PBEsol run on AlInSb2 (P3m1) finished: hole mass (harmonic mean over directions) = 0.085 m_e
PBEsol run on phenacite-type Ge3N4, under biaxial strain of +1% in the (0001) plane (remark: doubtful) finished: hole mass (harmonic mean over directions) = 3.783 m_e
LDA run on bütschliite CaK2C2O6, under biaxial strain of -0.5% in the (0001) plane finished: hole mass (harmonic mean over directions) = 1.986 m_e, energy relative to the unstrained cell = 0.287 meV/atom, mean in-plane stress, positive in tension = -0.713 GPa
PBE run on Ge2COS (Cc), under biaxial strain of -1.5% in the (001) plane finished: hole mass (harmonic mean over directions) = 1.688 m_e, energy relative to the unstrained cell = 3.204 meV/atom, mean in-plane stress, positive in tension = -1.805 GPa